First-principles data

compound, system, theory, remark, result
melt-quenched amorphous InGaZnO4, "Sb incorporated on the In site (SbIn), mean over sites", r²SCAN, the same calculation in HSE06 failed its lab check; a learned potential made the glass, (+1/+2) level relative to the valence band maximum 1.68 eV; (0/+1) level relative to the valence band maximum 0.98 eV; (0/+2) level relative to the valence band maximum 1.33 eV
amorphous WO3, interstitial Ag, HSE, this method missed its lab check; a learned potential made the glass; often inside a band, "trap level σ over sites (vertical transition +1 → +2, energies from Ev) 0.20 eV"
melt-quenched amorphous zinc gallium tin oxide (Zn0.46Ga0.32Sn0.22O1.38), -, r2SCAN+rVV10, a learned potential made the glass, harmonic heat capacity at 100 K 0.202 J/g·K; harmonic heat capacity at 150 K 0.294 J/g·K; harmonic heat capacity at 200 K 0.365 J/g·K; harmonic heat capacity at 250 K 0.417 J/g·K; harmonic heat capacity at 300 K 0.456 J/g·K; harmonic heat capacity at 400 K 0.504 J/g·K
amorphous Fe44B32Co24, -, r²SCAN, a learned potential made the glass, density 7.427 g cm⁻³; average coordination number 12.013; mean bond length 2.389 angstrom; E_form -0.038 eV/atom
amorphous N47Mo36Si17, -, r²SCAN, a learned potential made the glass; this method failed its lab check, κ_total(600 K) 3.56 W m⁻¹ K⁻¹
"melt-quenched amorphous LaSiAlON (20.2 at.% La, 14.1 at.% Si, 3.8 at.% Al, 56.9 at.% O and 4.9 at.% N)", -, r²SCAN, a learned potential made the glass, E_form -3.234 eV/atom
amorphous Hf61Ba39 oxynitride with 44% N, -, r2SCAN+rVV10, a learned potential made the glass, minimum thermal conductivity at 300 K (Cahill-Pohl model) 0.61 W m⁻¹ K⁻¹; high-temperature minimum thermal conductivity (Cahill model) 0.64 W m⁻¹ K⁻¹; longitudinal acoustic velocity 3.80 km s⁻¹; S-wave velocity 1.94 km s⁻¹
"melt-quenched amorphous SiYON (28.1 at.% Si, 8.4 at.% Y, 52.7 at.% O and 10.8 at.% N)", -, r2SCAN+rVV10, a learned potential made the glass, harmonic heat capacity at 500 K 0.794 J/g·K; harmonic heat capacity at 600 K 0.841 J/g·K